DFT results

With PBE, we obtain for Ni2Zn2PAs [P4mm] a ΔHf of -0.09 eV atom⁻¹.

With PBEsol, we obtain for VRhCd2 [Fm-3m] (remark: doubtful) a ΔHf of 0.22 eV atom⁻¹.

With r2SCAN, we obtain for Al2AsSb [Cm] (Cm order with 61% unlike pairs) (remark: doubtful: it includes the strain energy of another functional's geometry) a ΔHf of -0.42 eV atom⁻¹.

Calculations on MnN2Pb2 [I4/mmm, no. 139] with PBEsol (remark: doubtful: it includes the strain energy of another functional's geometry) yield a ΔHf of 0.59 eV atom⁻¹.

With LDA, we obtain for ReS3TeZr [P3m1, no. 156] (remark: doubtful: it includes the strain energy of another functional's geometry) a ΔHf of -0.73 eV atom⁻¹.

Calculations on Hf2LaNaO6 [I-42m, no. 121] with rev-vdW-DF2 (remark: doubtful: it includes the strain energy of another functional's geometry) yield a ΔHf of -3.48 eV atom⁻¹.

Calculations on F12LiNaSb2 [R-3m, no. 166] with PBE+D3(BJ) (remark: doubtful: it includes the strain energy of another functional's geometry) yield a ΔHf of -2.38 eV atom⁻¹.

With PBE, we obtain for Ho2NiS4 [Pnma, no. 62] a ΔHf of -1.71 eV atom⁻¹.